1. Fe₂Pd₅Pt₅ (space group #12): r2SCAN meta-GGA site moments (Fe) 3.54 μB
2. NaAg₂MnCl₆ (space group #1): r²SCAN+U site moments (Mn) 4.46 μB
3. Ra₄GdMn₃O₁₂ (space group #166): r²SCAN+U site moments (Gd) 6.79 μB
4. K₄AgPu₃Se₈ (space group #166): r²SCAN+rVV10 site moments (Ag) -0.07 μB, site moments (Pu) 4.47 μB
5. EuLuPd₂ (space group #123): r2SCAN meta-GGA site moments (Eu) 6.85 μB
6. Fr2Np(AsO4)2 (space group I41/amd): r²SCAN+U site moments (Np) 2.70 μB
7. Cs₂Ce₂PaS₆ (space group #12): r²SCAN+rVV10 site moments (Ce) 1.00 μB, site moments (Pa) 0.89 μB
8. C₂₆H₃₆MnN₂O₁₄ (space group #2): r²SCAN+rVV10 site moments (Mn) 4.23 μB
9. Gd(IO3)3 (space group P21/c): r2SCAN meta-GGA site moments (Gd) 6.86 μB
10. NaAmBO₃ (space group #12): r2SCAN meta-GGA site moments (Am) 6.32 μB
11. V₄MnRu₅ (space group #123): r2SCAN meta-GGA site moments (Mn) 3.87 μB
12. Ce₃NiSiS₇ (space group #173): r2SCAN meta-GGA site moments (Ce) 0.90 μB, site moments (Ni) -0.69 μB
13. Mn2PdTe6 (space group P-31m): r²SCAN+rVV10 site moments (Mn) 3.66 μB, site moments (Pd) 0.03 μB, site moments (Te) -0.13 μB
14. KCuPuBr₅ (space group #15): r²SCAN+rVV10 site moments (Cu) -0.04 μB, site moments (Pu) 4.84 μB
15. Tl₃CrSn₂Se₆ (space group #12): r²SCAN+rVV10 site moments (Cr) 2.77 μB, site moments (Sn) -0.06 μB
16. Ba₄CoTa₁₀O₃₀ (space group #44): r²SCAN+U site moments (Co) 2.63 μB
17. Na₄Pu₃AsS₈ (space group #166): r2SCAN meta-GGA site moments (Pu) 4.72 μB, site moments (As) 0.04 μB
18. K₃CeCu₂Cl₉ (space group #12): r²SCAN+rVV10 site moments (Ce) 0.80 μB, site moments (Cu) 0.27 μB
19. KTl₂PuBr₆ (space group #14): r²SCAN+U site moments (Pu) 4.81 μB
20. CuNiI₄ (space group #5): r²SCAN+U+rVV10 site moments (Cu) -0.10 μB, site moments (Ni) 1.50 μB
21. Ta₂MoMn (space group #225): r2SCAN meta-GGA site moments (Ta) -0.22 μB, site moments (Mo) 0.17 μB, site moments (Mn) 1.15 μB
22. Cu6FeGeSe8 (space group F-43m): r2SCAN meta-GGA site moments (Cu) -0.12 μB, site moments (Fe) 3.34 μB
23. manganese(IV) selenite (Mn(SeO₃)₂) (space group #14): r²SCAN+U site moments (Mn) 2.62 μB
24. MnNiRhPt (space group #47): r2SCAN meta-GGA site moments (Ni) 0.85 μB, site moments (Pt) 0.18 μB
25. Cu₂Co₃MnO₈ (space group #198): r²SCAN+U site moments (Mn) 2.78 μB
26. RbK₂GdTa₂O₈ (space group #164): r2SCAN meta-GGA site moments (Gd) 6.86 μB
27. Ni5PtZn2 (space group Cmmm): r2SCAN meta-GGA site moments (Pt) 0.15 μB
28. C₁₂H₁₂Cl₂CuN₄O₁₀ (space group #2): r²SCAN+rVV10 site moments (Cu) 0.68 μB
29. Rh₃PdPt₃ (space group #148): r2SCAN meta-GGA site moments (Rh) 0.97 μB, site moments (Pd) 0.37 μB, site moments (Pt) 0.36 μB
30. Cs₄(O₂)₆Br (space group #204): r2SCAN meta-GGA site moments (O) 0.16 μB
31. Sc₂Cu₂Ga (space group #71): r2SCAN meta-GGA site moments (Sc) 0.16 μB
32. Ba₂RuRhSi₂ (space group #115): r²SCAN+rVV10 site moments (Ba) 0.07 μB